DFT results

Task: estimate the GFN1-xTB (tight binding) result for willemite-II silicon nitride [I-43d] (+2.4% biaxial strain in (111), no Poisson relaxation).
Answer: strain energy 18.51 meV/atom and mean in-plane stress σ_∥ (positive = tensile) 11.27 GPa

Task: estimate the PET-OMAD-S (machine-learned potential) result for Ruddlesden-Popper Sr2ZrO4 (-2.4% strain along the [001] axis, no transverse cell relaxation).
Answer: strain energy 6.731 meV/atom and uniaxial stress (tension positive) -6.110 GPa

Task: estimate the DFT (LDA) result for TiSi2O6 [C222] (+1.5% shear strain between [001] and [100]).
Answer: strain energy -0.205 meV/atom and shear stress -0.150 GPa

Task: estimate the EAM (force field) result for TiNiCu [I4mm] (uniaxially strained by +1% along [110]) (remark: doubtful: it relaxed to a cell whose proportions differ from the given one's by over 8%).
Answer: strain energy 0.437 meV/atom and uniaxial stress (tension positive) 1.040 GPa

Q: What does MACE-MPA-0 (machine-learned potential) give for IrPt2NiSi4 [Pm] (+0.75% (100) biaxial strain)?
A: The strain energy is 1.516 meV/atom and the mean in-plane stress σ_∥ (positive = tensile) is 2.239 GPa.

Q: What does DFT-r2SCAN give for TaNbAl10 [P312] (+2.25% biaxial strain in the (0001) plane)?
A: The strain energy is 9.174 meV/atom and the mean in-plane stress σ_∥ (positive = tensile) is 4.043 GPa.

Q: What does MACE-MPA-0 (machine-learned potential) give for MnOTe [Imm2] (-2% (001) biaxial strain) (remark: doubtful)?
A: The strain energy is 0.655 meV/atom and the mean in-plane stress σ_∥ (positive = tensile) is -0.362 GPa.

Q: What does PET-OMAD-S (machine-learned potential) give for TaMo [R-3m] (+3% biaxial strain in the (0001) plane)?
A: The strain energy is 23.35 meV/atom and the mean in-plane stress σ_∥ (positive = tensile) is 7.974 GPa.

Task: estimate the DFT-PBE result for zinc-blende ZnS [F-43m] (-1.5% (001) biaxial strain).
Answer: strain energy 3.295 meV/atom and mean in-plane stress σ_∥ (positive = tensile) -1.405 GPa

Q: What does PET-MAD-S 1.6 (machine-learned potential) give for Li2CuN [P3m1] (+4.5% strain along the [11-20] axis, no transverse cell relaxation)?
A: The strain energy is 7.596 meV/atom and the uniaxial stress (tension positive) is 4.728 GPa.

Task: estimate the PET-OMAD-S (machine-learned potential) result for beta′-AgZn (uniaxially strained by +1% along [111]).
Answer: strain energy 0.700 meV/atom and uniaxial stress (tension positive) 1.464 GPa

Q: What does DFT-PBE give for TaNbO5 [Pmc2_1] (uniaxially strained by -1.5% along [010])?
A: The strain energy is 0.501 meV/atom and the uniaxial stress (tension positive) is -0.390 GPa.

Q: What does SevenNet-0 (machine-learned potential) give for ordered Ta0.75Nb0.25N [C2] (+1.12% shear, axes [010] and [100])?
A: The strain energy is 0.585 meV/atom and the shear stress is 1.508 GPa.

Q: What does Stillinger-Weber (force field) give for a sheet of WMoS4 (+2% biaxial strain in its plane)?
A: The strain energy is 9.691 meV/atom and the average in-plane stress (tensile positive) is 2.620 N/m.

Task: estimate the LAK result for Ba2TiSnO6 [P4/mmm] (+4.5% strain along the [110] axis, no transverse cell relaxation).
Answer: strain energy 23.83 meV/atom and uniaxial stress (tension positive) 12.28 GPa

Q: What does DFT-PBEsol give for Ba3HfZr2O9 [Cmmm] (+3.6% shear strain between [100] and [001])?
A: The strain energy is 5.243 meV/atom and the shear stress is 3.202 GPa.